DFT results

formula  symmetry  system  method  remark  result
YCl  R-3m  -  PBE+D3(BJ)  -  volume 27.4 Å³ per atom
BaSrO<sub>2</sub>(110)  #123  10.7 Å film  DFT-PBE  doubtful: it includes the strain energy of another functional's geometry  surface energy 0.30 J/m²
half-Heusler HfNiSi  -  -  DFT-PBEsol  -  lattice constant a 5.734 Å; density 9.344 g/cm³; mean distance to the nearest neighbour 2.483 Å; shortest distance between two atoms 2.483 Å
calcite-type CrBO<sub>3</sub>  -  H<sub>O</sub> center, 1 in 24  DFT-r2SCAN  -  lattice constant a 4.594 Å; lattice constant c 14.37 Å; mean distance from the doped site to its nearest neighbour 1.254 Å; change in volume per atom 1.057 %
orthorhombic WTe<sub>2</sub>  -  ultrathin sheet, 1 layer  PBE+D3(BJ)  -  mean distance to the nearest neighbour 2.743 Å; height between the outermost atoms 4.187 Å; lattice constant a 3.443 Å; lattice constant b 6.256 Å
Ga<sub>15</sub>Ge<sub>2</sub>As<sub>10</sub>Sb<sub>3</sub>  #8  close pair  DFT-PBE  doubtful: it includes the strain energy of another functional's geometry  interaction energy of the pair (negative for attraction) 0.063 eV
B12AsP  R3m  -  DFT-PBEsol  -  calculated widest gap near the Fermi level 2.494 eV; calculated gap between filled and empty levels 2.494 eV
HfO2  -  (001) film, about 8 Å thick  DFT-PBEsol  -  electron affinity 2.99 eV